Computed values

Within DFT (PBEsol), a (101)-oriented MgSc$_{4}$Y$_{5}$ surface in P4/mmm (slab thickness = 10.2 Å) is found to have an average nearest-neighbor distance of 3.195 Å, a vertical distance between the film's topmost and bottommost nuclei of 9.263 Å and a minimum distance between any two atoms of 2.980 Å. Within PET-OMAD-S+D3(BJ) (machine-learned potential), BiGaSe$_{3}$ in P2$_{1}$/m is found to have a heat of formation of -0.33 eV/atom. Within GAM, a Sn-on-Si substitution ($\mathrm{Sn_{Si}}$) in Fe$_{5}$Si in P-3m1 (1 out of 6) is found to have a N(E) within ~0.4 eV of E$_{F}$ of 0.688 states/eV per atom, a DOS spin polarization near E$_{F}$ of -40.40 %, a cell spin magnetic moment of 72.43 μ_B and a largest local magnetic moment (spin contribution) of 2.618 μ_B. Within DFT (PBEsol), Sr2Ga2Ge in C2/m is found to have a mean atomic volume of 26.3 Å³/atom. A neutral V-on-Zn antisite in ZnVAlO4 in Imma (28-atom cell, from the pure elements) was studied in hybrid DFT (HSE06) (remark: doubtful: it includes the strain energy of another functional's geometry), where its ΔE$_{f}$ equals -1.10 eV. Within HISS+SOC, the (100) surface of Y2Sb in I4/mmm (6.6 Å film) is found to have a work function φ of 3.00 eV. a (10-10)-oriented IrNi surface in R-3m (slab thickness = 4.6 Å) was studied in hybrid DFT (HSE06) (remark: doubtful: it includes the strain energy of another functional's geometry), where its surface energy per unit area equals 2.80 J/m². a (001)-oriented AlAu surface in P4/nmm (slab thickness = 10.5 Å) was studied in rMS-RPBEl (remark: doubtful), where its work function φ equals 4.14 eV.